DFT results

According to the RPA on the spins' coupling (on r²SCAN+U's orbitals), TaVO4 (tantalum vanadium oxide) in I4_1md (remark: too small to rank the orders) has an E_AFM − E_FM (RPA) of 4 meV per magnetic atom. At the the RPA on the spins' coupling (on r²SCAN+U's orbitals) level, La3FeO6 (lanthanum iron oxide) in Cmc2_1 (remark: too small to rank the orders) shows an E_AFM − E_FM (RPA) of 0.0 meV per magnetic atom.